Computed values

4H-silicon carbide (P63mc, #186), defect pair of Ge substituting for Si and a Si-site vacancy, Si(k) and Si(k) sites, total magnetization 2 μ_B (q = -2) and 1 μ_B (q = -3) by HSE06 (remark: the spin is unsure; the pair isn't bound at some charges) => charge-state transition level (-2/-3) referenced to the VBM 2.68 eV, charge-state transition level (-2/-3) under the CBM 0.46 eV